GaBBi₂ (P3m1), neutral V_B, 36-atom simulation cell by PBE → mean radial shift ⟨Δr⟩ of the defect's first neighbours (negative if inward) -0.128 angstrom, maximum change in position of a host atom 0.541 angstrom
InAlAsSb (R3m), neutral In_As, 28-atom simulation cell by r2SCAN → mean radial shift ⟨Δr⟩ of the defect's first neighbours (negative if inward) 0.214 angstrom, maximum change in position of a host atom 0.344 angstrom
rutile VO₂ (P4₂/mnm), neutral Vac_O, 24-atom simulation cell by PBEsol → mean radial shift ⟨Δr⟩ of the defect's first neighbours (negative if inward) 0.326 angstrom, maximum change in position of a host atom 0.386 angstrom
Mo₆PtAl intermetallic (Pm-3), neutral Pt_Al, 32-atom simulation cell by PBE → mean radial shift ⟨Δr⟩ of the defect's first neighbours (negative if inward) 0.024 angstrom, maximum change in position of a host atom 0.024 angstrom
indium gallium aluminum phosphide InGa₂Al₃P₆ (P31m), neutral V_Al, 36-atom simulation cell by PBE → mean radial shift ⟨Δr⟩ of the defect's first neighbours (negative if inward) -0.047 angstrom, maximum change in position of a host atom 0.184 angstrom
CrHf₂CN₂ (P3m1), neutral C_N (next to 6 Hf), 24-atom simulation cell by PBEsol → mean radial shift ⟨Δr⟩ of the defect's first neighbours (negative if inward) -0.018 angstrom, maximum change in position of a host atom 0.025 angstrom
NiCu2Zn (P4/mmm), neutral Cu-on-Zn antisite, under -1.6% of biaxial strain in the (001) plane, 32-atom cell by PBEsol → mean radial shift ⟨Δr⟩ of the defect's first neighbours (negative if inward) -0.013 angstrom, maximum change in position of a host atom 0.020 angstrom
tantalum niobium carbide TaNbC (P3m1), neutral V_C, 27-atom simulation cell by PBEsol → mean radial shift ⟨Δr⟩ of the defect's first neighbours (negative if inward) 0.044 angstrom, maximum change in position of a host atom 0.048 angstrom
indium gallium aluminum oxide In₂GaAlO₆ (P-6m2), neutral V_O (next to 3 Al), 30-atom simulation cell by LDA → mean radial shift ⟨Δr⟩ of the defect's first neighbours (negative if inward) 0.026 angstrom, maximum change in position of a host atom 0.037 angstrom
hafnium zirconium titanium oxide Hf₂ZrTiO₈ (I-42m), neutral V_O (3-fold site), 24-atom simulation cell by r2SCAN → mean radial shift ⟨Δr⟩ of the defect's first neighbours (negative if inward) -0.029 angstrom, maximum change in position of a host atom 0.228 angstrom
spinel CdIn₂O₄ (Fd-3m), neutral V_In, 28-atom simulation cell by PBE → mean radial shift ⟨Δr⟩ of the defect's first neighbours (negative if inward) 0.248 angstrom, maximum change in position of a host atom 0.269 angstrom
niobium molybdenum nitride Nb₂MoN₃ (P-6m2), neutral V_Nb, 24-atom simulation cell by PBEsol → mean radial shift ⟨Δr⟩ of the defect's first neighbours (negative if inward) 0.070 angstrom, maximum change in position of a host atom 0.091 angstrom
iridium tungsten oxide IrWO₅ (Amm2), neutral V_O (next to 2 Ir and 1 W), 28-atom simulation cell by r2SCAN → mean radial shift ⟨Δr⟩ of the defect's first neighbours (negative if inward) -0.172 angstrom, maximum change in position of a host atom 0.259 angstrom
Ge₂Si₅ (Cm), neutral V_Ge (site 3 of 4), 42-atom simulation cell by PBEsol → mean radial shift ⟨Δr⟩ of the defect's first neighbours (negative if inward) -0.579 angstrom, maximum change in position of a host atom 1.671 angstrom
zirconium tungsten sulfide ZrWS₂ (Pmm2), neutral V_S (next to 4 W and 2 Zr), 32-atom simulation cell by PBE → mean radial shift ⟨Δr⟩ of the defect's first neighbours (negative if inward) 0.004 angstrom, maximum change in position of a host atom 0.087 angstrom
bridgmanite (MgSiO₃) (Pnma), neutral V_O (next to 2 Si), 40-atom simulation cell by LDA → mean radial shift ⟨Δr⟩ of the defect's first neighbours (negative if inward) -0.033 angstrom, maximum change in position of a host atom 0.108 angstrom
WMoSe₃Te (P3m1), neutral Te_Se (site 3 of 3), 24-atom simulation cell by PBE+D3(BJ) → mean radial shift ⟨Δr⟩ of the defect's first neighbours (negative if inward) 0.047 angstrom, maximum change in position of a host atom 0.049 angstrom
scandium indium aluminum nitride ScIn₂AlN₄ (C2/m), neutral V_Sc, 32-atom simulation cell by PBEsol → mean radial shift ⟨Δr⟩ of the defect's first neighbours (negative if inward) 0.145 angstrom, maximum change in position of a host atom 0.165 angstrom
ordered In₀.₈Al₀.₂Sb (Cm), neutral V_In (site 1 of 4), 30-atom simulation cell by PBEsol → mean radial shift ⟨Δr⟩ of the defect's first neighbours (negative if inward) -0.495 angstrom, maximum change in position of a host atom 0.507 angstrom
Pt₇PdGeSi₇ (Pm), neutral V_Pt (site 5 of 7), 32-atom simulation cell by PBEsol → mean radial shift ⟨Δr⟩ of the defect's first neighbours (negative if inward) -0.115 angstrom, maximum change in position of a host atom 0.413 angstrom
lithium tantalum oxide Li₅TaO₅ (C2/m), neutral Ta_Li (site 2 of 3), 33-atom simulation cell by PBEsol → mean radial shift ⟨Δr⟩ of the defect's first neighbours (negative if inward) 0.006 angstrom, maximum change in position of a host atom 0.263 angstrom
magnesium yttrium germanide MgY₂Ge₂ (P4/mbm), neutral V_Y, 30-atom simulation cell by PBEsol → mean radial shift ⟨Δr⟩ of the defect's first neighbours (negative if inward) -0.028 angstrom, maximum change in position of a host atom 0.095 angstrom
PbSbO₂Br (I4mm), neutral V_Br, 25-atom simulation cell by PBE → mean radial shift ⟨Δr⟩ of the defect's first neighbours (negative if inward) 0.025 angstrom, maximum change in position of a host atom 0.104 angstrom
graphite (C) (P63/mmc), neutral C vacancy (site 2 of 2), 36-atom cell by rev-vdW-DF2 → mean radial shift ⟨Δr⟩ of the defect's first neighbours (negative if inward) 0.041 angstrom, maximum change in position of a host atom 0.041 angstrom